ZnAu2Ag in Cmmm, #65
functional: r²SCAN
mean Bader charge (Ag): 0.19 e
mean Bader charge (Au): -0.38 e
mean Bader charge (Zn): 0.57 e

InZnHf4C2 in P-6m2, #187
functional: r²SCAN
volume: 17.0 Å³ per atom